At the r2SCAN molecular dynamics level, the recoil ejection of MoH from the surface of clean Mo(110) surface after addition of 3.6 H/nm² (single trajectory, E_recoil = 8.011 eV, whole-group kick of MoH (shared ligands counted) outward along the normal, 10 Mo-Mo + 2 H-Mo anchoring bonds, Mo depth 1.07 Å below the highest atom, 0.84 nm² cell at 0 K, departing fragment = kicked atoms + attached ligands − anything broken off) shows a force pulling the departing fragment back (at 13.99 fs) of 2.93 eV/Å, a force pulling the departing fragment back (at 27.19 fs) of 2.24 eV/Å, a force pulling the departing fragment back (at 42.59 fs) of 2.63 eV/Å, a force pulling the departing fragment back (at 62.39 fs) of 2.36 eV/Å, a force pulling the departing fragment back (at 82.19 fs) of 1.73 eV/Å and a force pulling the departing fragment back (at 108.59 fs) of 1.20 eV/Å.